Simulation summary

crystal; system; theory; remark; result
(0001) face of beta-Si3N4 carrying 6.0 NH2 sites and 6.0 NH sites per nm²; "band of the bend of NH bonded to two Si (mixed with the bend of CH bonded to two C and Ru; 2 modes per cell) at the reacting site after the step N-H* + Ru(EtCp)(dmpd) → N-Ru(EtCp)* + Hdmpd (dmpd = 2,4-dimethylpentadienyl), 1.5 nm² cell"; rev-vdW-DF2; "not checked against measurements; the product may have lower forms"; IIR per cell (E ⊥ surface) 4.9 km/mol
(101) surface of α-cristobalite SiO2 with 4.9 Q³ silanols/nm²; "band of the bend of OH bonded to Si (mixed with the Si-O stretch of OH bonded to Si; 2 modes per cell) at the reacting site before the step O-SiMe3* + ZnEt2 → O-ZnEt* + SiMe3Et (earlier: SiMe3(NMe2) binds at O-H and loses NMe2 as HNMe2), 1.6 nm² cell"; DFT (PBEsol); "not checked against measurements; rough, from few k-points"; in-plane IR intensity per cell (x + y) 160 km/mol